DFT results

At the PBEsol level, HfO2: the (−111) surface of monoclinic HfO2 with 3 F and 3 H added, structure 9e646b shows an energy change from the start of -0.64 eV.